First-principles data

Within r²SCAN, NiSi2 in Fm-3m (fluorite-type structure, in tension along [100], other stresses relaxed) (remark: past the first instability in r2SCAN) is found to have a transverse strain along [010] at 40% tensile strain of -9.3 %, a transverse strain along [010] at 42.5% tensile strain of -9.6 %, a transverse strain along [010] at 45% tensile strain of -9.9 %, a transverse strain along [010] at 47.5% tensile strain of -10.1 %, a transverse strain along [010] at 50% tensile strain of -10.3 % and a transverse strain along [010] at 52.5% tensile strain of -10.5 %.

The ligand transfer F* + Al(CH3)3 → CH3* + AlF(CH3)2, which hands CH3 to a top Al atom (originally bonded to 2 O and 2 F; already with 1 CH3 in place of as many F) on fluorinated (0001)-oriented alpha-phase Al₂O₃, fluorine areal density 10.2×10¹⁴ cm⁻² (1.37 nm^2 surface supercell) was studied in ωB97M-V//r²SCAN+rVV10 (remark: not checked against measurements; the starting surface has a lower form), where its energy of the most strongly bound state found relative to the separated reactants equals -2.34 eV.

Within transition-state theory with Eckart tunneling on CCSD(T)//ωB97X-D3(BJ), the bimolecular gas-phase exchange WH₃Br₂ + SiH₄ → WH₄Br + SiH₃Br (remark: not checked against measurements; strong spin-orbit coupling is left out; its basis overbinds saddles with such heavy atoms, so the barrier is probably too low) is found to have a log10 of the bimolecular rate constant in cm³/(molecule·s) at 100 °C (high-pressure limit) of -22.7, a log10 of the bimolecular rate constant in cm³/(molecule·s) at 200 °C (high-pressure limit) of -20.8, a log10 of the bimolecular rate constant in cm³/(molecule·s) at 300 °C (high-pressure limit) of -19.5 and a log10 of the bimolecular rate constant in cm³/(molecule·s) at 400 °C (high-pressure limit) of -18.6.

Within HSE, the Hf–C complex (Hf(Zr)–C(O)) in monoclinic zirconium(IV) oxide (charge +1, spin 1/2, on the O site with 3 Zr at a mean 2.09 Å, about C1 symmetry, nucleus: O with 1 C at 1.44 Å and 3 Zr at 2.23 to 2.24 Å, 1.44 Å from the atom with the most spin) is found to have a PAW-sphere p spin population of the atom of 0.046 electrons.

An ordered monolayer of the thiol C7H8S (R-SH → RS* + ½ H2, R = benzyl) on bare TiN(100) was studied in rev-vdW-DF2 (remark: not checked against measurements; a small difference, which magnifies errors), where its energy change per molecule added on taking the packing density from 3.20 to 3.74 per nm² (negative if energy is released) equals -1.6 eV and its energy change per molecule added on taking the packing density from 3.74 to 4.48 per nm² (negative if energy is released) equals -1.1 eV.

The W–C complex (W(Hf)–C(O)) in monoclinic hafnium(IV) oxide (charge -2, spin 1, on the O site with 4 Hf at a mean 2.20 Å, about C1 symmetry, nucleus: C with 1 W at 2.04 Å and 3 Hf at 2.10 to 2.17 Å, part of the defect, 2.04 Å from the atom with the most spin) was studied in r²SCAN on HSE06 geometries, where its spin density integrated over the atom's Voronoi cell equals 0.089 electrons.

A Si dangling bond (backed by three Si, a model of the Pb1 centre) near the interface of SiO2 on Si(001) (model 2) (1.1 Å into the Si from interface 2, total charge 0, reaction: Si• + HF → Si-F + H) was studied in HISS (remark: one path at one site in one model; the released atom ends up bonded, not free; an end point may not be fully relaxed; not checked against measurements), where its ΔEIS vs. DB⁰ + HF(g) equals 0.02 eV and its saddle-point energy relative to the neutral dangling bond and HF at infinite separation equals 1.50 eV.

Within TASK on r²SCAN geometries, Pmc2₁ MgZnO₂ with an Ga-for-Mg substitution level of 3.12% (6.6×10²⁰ cm⁻³) (periodically doped ordered alloy, neutral impurities, r2SCAN cell parameters from before doping, excluding SOC) (remark: the same calculation in HSE06 missed its lab check) is found to have an increase in the optical gap ΔEg,opt (undoped host, rigid bands, equal electron density) of 0.695 eV, a rigid-band electron optical effective mass of the undoped host at equal carrier density of 0.459 m0 and a bare plasma frequency ωp of the pristine host under rigid-band n-type doping to the same carrier density of 1.41 eV.